DFT results

Q: What does optB88-vdW//rev-vdW-DF2 give for the reaction HCl* → Cl* + H* on Ni/Si-terminated NiSi(111) precovered with 6.9 Cl per nm² (1.16 nm² cell) (remark: the same calculation in rev-vdW-DF2 missed its lab check on clean surfaces' barriers)?
A: The E_TS − E_IS, with the adsorbed reactant as initial state is 0.72 eV, the saddle-point energy with respect to the gaseous reactant is 0.38 eV and the transition-state destabilization relative to the clean surface, both energies referenced to the gas (positive = less stable) is 0.59 eV.

Task: estimate the RPBE//rev-vdW-DF2 result for O loss from adsorbed HCOOH to give CHOH* and O* on Ir(111) after preadsorption of 1.9 C5H5 per nm² (1.61 nm² cell) (remark: the layer has a lower arrangement that the search missed; the reactant is unbound in this method, so this means little).
Answer: E_TS − E_IS, with the adsorbed reactant as initial state 0.99 eV

Task: estimate the optB88-vdW//rev-vdW-DF2 result for the conversion of adsorbed N₂O to adsorbed N₂ plus adsorbed oxygen on Rh(111) covered beforehand by 1.3 hfac per nm² (1.57 nm² cell, hfac: hexafluoroacetylacetonate) (remark: the same calculation in rev-vdW-DF2 missed its lab check on clean surfaces' barriers).
Answer: E_TS − E_IS, with the adsorbed reactant as initial state 0.07 eV, reverse barrier height, E_b,rev, from products at infinite separation on the surface 2.76 eV and saddle-point energy with respect to the gaseous reactant -0.50 eV

Task: estimate the RPBE//rev-vdW-DF2 result for the surface reaction Al(C₂H₅)₂Cl_ads → Al(C₂H₅)Cl_ads + C₂H₅_ads on Ni₂Al₃(10-11), Al termination.
Answer: E_TS − E_IS, with the adsorbed reactant as initial state 0.24 eV and saddle-point energy with respect to the gaseous reactant -0.65 eV

Task: estimate the rev-vdW-DF2 result for the dissociation of adsorbed AlI₃ into adsorbed AlI₂ and I on Al/Ir-terminated IrAl(110) with 9.8 preadsorbed F atoms per nm² (1.02 nm² cell) (remark: this method missed its lab check on clean surfaces' barriers; the surface itself rearranges; the layer rearranges into a higher form than its reference, and a lower one may exist; an adsorbate has partly split; it may split as it lands; a ligand has nearly left the adsorbed molecule; the layer has a lower arrangement that the search missed; the barrier may be too high, as the path starts above the reactants' lowest state; the saddle has no imaginary mode on a rigid slab; the search may have missed a lower arrangement of the layer; may include a further rebuilding of the surface).
Answer: E_TS − E_IS, with the adsorbed reactant as initial state 0.42 eV

Task: estimate the RPBE//rev-vdW-DF2 result for CH₃CH₂OH* → CH₃CH₂O* + H* on Ru(0001) precovered with 5.9 CH₃/nm² (1.02 nm² cell) (remark: the reactant is unbound in this method, so this means little).
Answer: E_TS − E_IS, with the adsorbed reactant as initial state 0.84 eV

Task: estimate the optB88-vdW//rev-vdW-DF2 result for the reaction SiH3CH3* → SiH2CH3* + H* on Si-terminated CoSi2(111) precovered with 1.3 iPr-amd per nm² (1.49 nm² cell, iPr-amd: N,N'-diisopropylacetamidinate) (remark: the same calculation in rev-vdW-DF2 missed its lab check on clean surfaces' barriers).
Answer: E_TS − E_IS, with the adsorbed reactant as initial state 0.84 eV, reverse barrier height, E_b,rev, from products at infinite separation on the surface 1.35 eV and saddle-point energy with respect to the gaseous reactant 0.46 eV

Task: estimate the rev-vdW-DF2 result for the elementary step SiH₂I₂* → SiH₂I* + I* on tetragonal MoSi₂(112) (Si termination) with CO pre-adsorbed at 9.7 per nm² (1.24 nm² cell) (remark: this method missed its lab check on clean surfaces' barriers; the surface itself rearranges; the layer rearranges into a lower form than its reference; an adsorbed state may be short-lived; the layer has a lower arrangement that the search missed; the barrier may be too high, as the path starts above the reactants' lowest state; counts from the reactant's rearranged layer; the top may be too high, as its layer is in a higher form than the reactant's; may include a further rebuilding of the surface).
Answer: E_TS − E_IS, with the adsorbed reactant as initial state 2.08 eV